First-principles data

Task: estimate the LDA on r2SCAN+rVV10 geometries result for a free-standing (001) film of 8 cation layers cut from polar orthorhombic (Pca21) HfO2 (polar axis c, with 2 H2O taken up on each face and 1 × (H⁺ taken off on the positive face and H⁺ added on the negative face) per 26 Å² cell) (remark: not checked against measurements; sensitive to the arrangement of H).
Answer: vacuum level step across the film (positive-polarization side minus negative-polarization side) 0.80 eV